| Crystal | System | Functional | Remark | Diffusion jump length λ [angstrom] | Maximum net displacement of a glass atom in the jump over the barrier [angstrom] | Single-hop migration barrier from the shallower site (coarser settings) [eV] | Barrier height of that single hop above the lower of its two minima, at coarser numerical settings [eV] |
|---|---|---|---|---|---|---|---|
| low-density amorphous SiO2 | one Ar atom, at one cell's bottleneck, in a ring of 9 Si and 9 O atoms, centred 2.61 Å from the nearest atom of the undisturbed glass, closest contact Ar to O 2.83 Å | r²SCAN+rVV10 | the glass is a bond-switching model | 4.5 | 0.0 | 0.31 | 0.31 |